| crystal | space group | system | functional | result |
|---|---|---|---|---|
| Sn2NiF6 | P-3 | sheet, 2 layers | r²SCAN+rVV10 | mean distance to the nearest neighbour 2.068 Å; height between the outermost atoms 6.090 Å; mean spacing of the layers 4.316 Å |
| Ta$_5$W$_4$Pt | P4/mmm | (110) slab, 9.1 Å slab | r²SCAN | mean distance to the nearest neighbour 2.704 Å; distance between the film's outermost nuclei 6.807 Å; shortest distance between two atoms 2.667 Å |
| Hf3TaFe4 | P4/mmm | (110) surface, 4.3 Å film | r²SCAN | mean distance to the nearest neighbour 2.502 Å; distance between the film's outermost nuclei 2.530 Å; shortest distance between two atoms 2.423 Å |
| RhCoCu2Al6 | P3m1 | (11-20) surface, 8.1 Å film | r²SCAN | mean distance to the nearest neighbour 2.432 Å; distance between the film's outermost nuclei 6.320 Å; shortest distance between two atoms 2.362 Å |
| arsenopyrite-type RhP$_2$ | - | (100) slab, 15.8 Å slab | r²SCAN | mean distance to the nearest neighbour 2.230 Å; distance between the film's outermost nuclei 14.03 Å; shortest distance between two atoms 2.167 Å |
| Hf$_4$ZnAlN$_2$ | P$\bar{6}$m2 | (11$\bar{2}$0) slab, 6.4 Å slab | r²SCAN | mean distance to the nearest neighbour 2.231 Å; distance between the film's outermost nuclei 4.845 Å; shortest distance between two atoms 2.051 Å |
| RuRh$_3$ | I4/mmm | (100) slab, 7.5 Å slab | r²SCAN | mean distance to the nearest neighbour 2.587 Å; distance between the film's outermost nuclei 5.650 Å; shortest distance between two atoms 2.562 Å |
| Pt$_3$Cu$_2$ | P4/m | (110) slab, 8.6 Å slab | r²SCAN | mean distance to the nearest neighbour 2.588 Å; distance between the film's outermost nuclei 7.553 Å; shortest distance between two atoms 2.519 Å |
| Pt$_5$Al | P4/mmm | (110) slab, 9.8 Å slab | r²SCAN | mean distance to the nearest neighbour 2.631 Å; distance between the film's outermost nuclei 8.292 Å; shortest distance between two atoms 2.493 Å |
| MoSi2 | - | (001) film, about 8 Å thick, with Al for the outermost Si | GGA-PBEsol | mean distance to the nearest neighbour 2.586 Å; height between the outermost atoms 6.558 Å; distance from a replaced site to the nearest atom of the rest of the film 2.609 Å |
| TiV$_2$Ir | F$\bar{4}$3m | (110) slab, 8.5 Å slab | r²SCAN | mean distance to the nearest neighbour 2.523 Å; distance between the film's outermost nuclei 6.629 Å; shortest distance between two atoms 2.449 Å |
| CaPtCuGa2 | P4/nmm | (100) surface, 8.5 Å film | r²SCAN | mean distance to the nearest neighbour 2.548 Å; distance between the film's outermost nuclei 7.045 Å; shortest distance between two atoms 2.412 Å |
| HfTi$_5$In$_6$ | Immm | (001) slab, 6.3 Å slab | r²SCAN | mean distance to the nearest neighbour 2.948 Å; distance between the film's outermost nuclei 4.551 Å; shortest distance between two atoms 2.903 Å |
| LaPtInGa$_2$ | P4/nmm | (100) slab, 8.8 Å slab | r²SCAN | mean distance to the nearest neighbour 2.695 Å; distance between the film's outermost nuclei 7.483 Å; shortest distance between two atoms 2.478 Å |
| LaRhSi2 | P21/m | (100) surface, 8.8 Å film | r²SCAN | mean distance to the nearest neighbour 2.559 Å; distance between the film's outermost nuclei 7.707 Å; shortest distance between two atoms 2.287 Å |
| Mg$_5$AgIn$_4$ | P4/mmm | (110) slab, 9.2 Å slab | r²SCAN | mean distance to the nearest neighbour 3.026 Å; distance between the film's outermost nuclei 7.272 Å; shortest distance between two atoms 2.760 Å |
| KPrS$_2$ | R$\bar{3}$m | (11$\bar{2}$0) slab, 4.1 Å slab | GGA-PBEsol | mean distance to the nearest neighbour 2.742 Å; distance between the film's outermost nuclei 2.200 Å; shortest distance between two atoms 2.624 Å |
| ordered RuGe$_{0.5}$Sn$_{0.5}$ | P4/mmm | (110) slab, 6.5 Å slab | r²SCAN | mean distance to the nearest neighbour 2.601 Å; distance between the film's outermost nuclei 4.851 Å; shortest distance between two atoms 2.509 Å |
| PtCu$_2$Al$_2$ | P3m1 | (11$\bar{2}$0) slab, 8.1 Å slab | r²SCAN | mean distance to the nearest neighbour 2.456 Å; distance between the film's outermost nuclei 6.269 Å; shortest distance between two atoms 2.371 Å |
| CaZnAl | - | (100)-oriented slab, around 9 Å in thickness, indices relative to the ordered structure's axes, outermost Al exchanged for Ga | GGA-PBEsol | mean distance to the nearest neighbour 2.777 Å; height between the outermost atoms 7.041 Å; distance from a replaced site to the nearest atom of the rest of the film 2.602 Å |
| Co$_5$Pd | P4/mmm | (110) slab, 3.6 Å slab | GGA-PBEsol | mean distance to the nearest neighbour 2.335 Å; distance between the film's outermost nuclei 1.998 Å; shortest distance between two atoms 2.286 Å |
| ScFe$_4$Si$_2$ | P4$_2$/mnm | (001) slab, 3.7 Å slab | GGA-PBEsol | mean distance to the nearest neighbour 2.382 Å; distance between the film's outermost nuclei 2.400 Å; shortest distance between two atoms 2.277 Å |
| 2H-WS$_2$ | - | 2D sheet, 2 monolayers | r²SCAN+D3(BJ) | mean distance to the nearest neighbour 2.406 Å; height between the outermost atoms 9.349 Å; mean spacing of the layers 6.225 Å |
| NbPtAu | Cmcm | (001) surface, 11.6 Å film | r²SCAN | mean distance to the nearest neighbour 2.776 Å; distance between the film's outermost nuclei 9.899 Å; shortest distance between two atoms 2.731 Å |